Simulation summary

At the r²SCAN level, La<sub>2</sub>NiCuGe<sub>4</sub> [Amm2, No. 38] shows a formation energy per atom of -0.7 eV/atom.

At the r²SCAN+rVV10 level, AgCuSnTe<sub>3</sub> [P2<sub>1</sub>/m, No. 11] shows a formation energy per atom of -0.1 eV/atom.

According to r²SCAN, a random solid solution of La<sub>0.238</sub>Nd<sub>0.762</sub>AlO<sub>3</sub> [Pm-3m, No. 221] has a formation energy per atom of -3.6 eV/atom.

At the r²SCAN level, a random alloy of Cr0.75Ta2.25B4 [Immm] shows a formation energy per atom of -0.7 eV/atom.